Computed values

Q: What does rev-vdW-DF2 give for the (001) surface of Rh2B (Pnnm) (4.7 Å film) (remark: doubtful: it includes the strain energy of another functional's geometry)?
A: The surface energy is 2.85 J/m2.

Q: What does HISS give for Pt2NiAg(11-20) (No. 166) (4.1 Å thick) (remark: doubtful: it includes the strain energy of another functional's geometry)?
A: The surface energy is 1.75 J/m2.

Task: estimate the PET-OMat-S (machine-learned potential) result for InBP2(11-20) (No. 156) (9.0 Å thick).
Answer: surface energy -0.13 J/m2

Task: estimate the vdW-DF3-opt1 result for Nb11W(001) (No. 71) (14.7 Å thick) (remark: doubtful: it includes the strain energy of another functional's geometry).
Answer: surface energy 2.64 J/m2